[r2SCAN+U, scaled to measurement] ordered Sr₀.₈Ca₀.₂O (R3̄m): E_em(Mn²⁺) from r²SCAN+U = 2.06 eV
[r2SCAN+U, scaled to measurement] BaSr₂Ca₂F₁₀ (R3̄m): E_em(Mn²⁺) from r²SCAN+U = 2.40 eV
[r2SCAN+U, scaled to measurement] CsMgAlF6 (Imma): E_em(Mn²⁺) from r²SCAN+U = 1.99 eV
[r2SCAN+U, scaled to measurement] ordered Mg₀.₈Cd₀.₂Se (Cmc2₁), ion: Mn2+: E_em(Mn²⁺) from r²SCAN+U = 2.39 eV
[r2SCAN+U, scaled to measurement] Mg2ZnO3 (P-3m1), ion: Mn2+, site: Mg: E_em(Mn²⁺) from r²SCAN+U = 1.71 eV
[r2SCAN+U, scaled to measurement] Ba₂Mg₃F₁₀ (C2/m): E_em(Mn²⁺) from r²SCAN+U = 1.94 eV
[r2SCAN+U, scaled to measurement] Ca2ZnTeO6 (P21/c): E_em(Mn²⁺) from r²SCAN+U = 1.90 eV
[r2SCAN+U, scaled to measurement] KZnAsO₄ (I4̄): E_em(Mn²⁺) from r²SCAN+U = 2.16 eV
[r2SCAN+U, scaled to measurement] calcium thioaluminate (CaAl₂S₄) (Fddd): E_em(Mn²⁺) from r²SCAN+U = 2.13 eV
[r2SCAN+U, scaled to measurement] magnesium zirconate (MgZrO₃) (R32): E_em(Mn²⁺) from r²SCAN+U = 1.79 eV
[r2SCAN+U, scaled to measurement] MgGeTeO₆ (P3̄1c): E_em(Mn²⁺) from r²SCAN+U = 2.07 eV